Simulation summary

Task: estimate the DFT (PBEsol) result for gamma-Ca2SiO4 (Pnma) (-1% biaxial strain in the (100) plane).
Answer: longest Si–neighbour distance in the first coordination sphere 1.665 Å and lattice strain Δd/d0 of the (100) planes 1.079 %

Q: What does r2SCAN meta-GGA give for H2Mg2SiO5 (Imm2)?
A: The longest Si–neighbour distance in the first coordination sphere is 1.643 Å.

Task: estimate the DFT (PBE) result for FeB-type TiSi (Pnma, no. 62) (uniaxial strain ε = +2% along [100]).
Answer: longest Si–neighbour distance in the first coordination sphere 2.799 Å and mean transverse normal strain -0.519 %

Task: estimate the DFT (PBE) result for ordered CoGe0.5Si0.5 (P21, no. 4) (uniaxial strain ε = -0.5% along [010]).
Answer: longest Si–neighbour distance in the first coordination sphere 2.847 Å and mean transverse normal strain 0.154 %

Task: estimate the DFT-LDA result for MnP-type NiSi (Pnma, no. 62).
Answer: longest Si–neighbour distance in the first coordination sphere 2.648 Å

Q: What does DFT (PBE) give for Ti3NiSi4 (Pmc21, no. 26) (+1% biaxial strain parallel to (001))?
A: The longest Si–neighbour distance in the first coordination sphere is 2.781 Å and the lattice strain Δd/d0 of the (001) planes is -1.167 %.

Q: What does DFT (PBE) give for TiCoSi (Pnma, no. 62) (uniaxial strain ε = -3% along [010])?
A: The longest Si–neighbour distance in the first coordination sphere is 2.633 Å and the mean transverse normal strain is 1.042 %.

Q: What does DFT (PBEsol) give for ordered Sn0.5Si0.5Se2 (C2, no. 5) (+0.5% biaxial strain parallel to (001))?
A: The longest Si–neighbour distance in the first coordination sphere is 2.301 Å and the lattice strain Δd/d0 of the (001) planes is -0.320 %.